diamond cubic silicon, platinum on a lattice site adjacent to sulfur on a lattice site, charge +1, spin 1/2, about C1 symmetry, nucleus: Pt with 3 Si at 2.33 to 2.35 Å and 1 S at 2.45 Å, part of the defect and with the most spin by r²SCAN on HSE06 geometries (remark: transition-metal guests' couplings missed their lab check; much of the isotropic part may be the PAW potential's error; the orbital term is left out, and may be large; in a test radical the isotropic part was over 25% off the all-electron value) -> isotropic ¹⁹⁵Pt hyperfine coupling a -401 MHz
4H-silicon carbide, platinum-on-silicon substitution, 4H polytype, charge +1, spin 1/2, on the hexagonal site of Si, about Cs symmetry, nucleus: Pt with 4 C at 2.01 to 2.07 Å, part of the defect and with the most spin by DD-PBE0 on HSE06 geometries (remark: transition-metal guests' couplings missed their lab check; much of the isotropic part may be the PAW potential's error; the orbital term is left out, and may be large) -> isotropic ¹⁹⁵Pt hyperfine coupling a -529 MHz
rutile titanium dioxide, platinum-on-titanium substitution, charge +1, spin 1/2, about C1 symmetry, nucleus: Pt with 6 O at 1.90 to 1.99 Å, part of the defect, 1.9 Å from the atom with the most spin by DD-PBE0 on HSE06 geometries (remark: transition-metal guests' couplings missed their lab check; much of the isotropic part may be the PAW potential's error; the orbital term is left out, and may be large) -> isotropic ¹⁹⁵Pt hyperfine coupling a -515 MHz